When the AlBaSiF (100) surface (P4/nmm, tetragonal) (8.4 Å thick) is calculated with HISS, the valence band maximum below the vacuum level is 3.7 eV.

We ran GGA-PBEsol on the neutral Ge vacancy (V_{Ge}) (next to 3 Ge and 1 Sn) in SnSiGe₂ (P3m1, trigonal) (periodic cell with 32 atoms) and found that its DOS within ~0.4 eV of EF is 0.218 states/eV per atom.

When a neutral Ag interstitial in AgBO2 (C2/m) (32-atom cell, from the pure elements) is calculated with optB86b-vdW (remark: doubtful: it includes the strain energy of another functional's geometry), the energy of formation is 2.2 eV.

When the neutral Fe vacancy (V_{Fe}) in FeTi₂LaO₆ (R3, rhombohedral) (40-atom supercell, elemental reference states) is calculated with r²SCAN, the energy of formation is -1.9 eV.

We ran r²SCAN on the PaCs₂F₇ (001) surface (C2/c, monoclinic) (3.5 Å thick) and found that its conduction band minimum below the vacuum level is 3.1 eV.

We ran GGA-PBEsol on the Bi₂Te₂Se (010) surface (P2₁/m, monoclinic) (10.8 Å thick) (remark: doubtful: the cell's symmetry or starting geometry may have kept it from a lower structure) and found that its conduction band minimum below the vacuum level is 4.9 eV.

We ran GGA-PBEsol on the neutral Ga vacancy (V_{Ga}) (site 1 of 3) in Ga₆PAs₅ (P-4m2, tetragonal) (periodic cell with 24 atoms) and found that its avg. 1NN radial relaxation around the defect (+ outward, − inward) is -0.234 Å and its max. displacement of host atoms is 0.247 Å.

We ran r2SCAN+D3(BJ)+SOC on the (001) surface of SnGe2 (I41/amd) (4.5 Å film, hydrogen-capped) and found that its calculated lowest direct bandgap is 2.588 eV.

When Ga₃Co₂Sc (Cmcm, orthorhombic) is calculated with GGA-PBEsol, the K0 is 131 GPa.

We ran TASK on S at the Te position (S_{Te}) in a sheet of Zr₃Se₄Te₂ (16.7% S doping) and found that its conduction band minimum below the vacuum level is 4.7 eV.

We ran r²SCAN on the neutral Si vacancy (V_{Si}) (site 2 of 3) in AlFe₄Si₃ (P4/mmm, tetragonal) (periodic cell with 32 atoms) and found that its DOS within ~0.4 eV of EF is 0.764 states/eV per atom.

When a neutral As self-interstitial (Asᵢ) in Ga₃AsSb₂ (Pmm2, orthorhombic) (periodic cell with 24 atoms) is calculated with r²SCAN, the max. displacement of host atoms is 1.346 Å.

We ran HISS on the ScRbTe₂ (11-20) surface (R-3m, rhombohedral) (8.5 Å thick) and found that its conduction band minimum below the vacuum level is 2.5 eV.

When the MoNb₇ (100) surface (I4/mmm, tetragonal) (6.9 Å thick) is calculated with r2SCAN+D3(BJ)-ATM, the E_vac − EF is 4.7 eV.

When the IrCr (110) surface (P4/mmm, tetragonal) (5.6 Å thick) is calculated with r²SCAN (remark: doubtful: the cells may be in different spin or electronic states, so their differences needn't come from the stated change), the total magnetic moment per atom is 1.4 μB per atom.

When the neutral W vacancy (V_{W}) (next to 3 S and 3 Se) in W₂SSeTe₂ (P3m1, trigonal) (periodic cell with 24 atoms) is calculated with r2SCAN+rVV10, the avg. 1NN radial relaxation around the defect (+ outward, − inward) is 0.053 Å and the max. displacement of host atoms is 0.144 Å.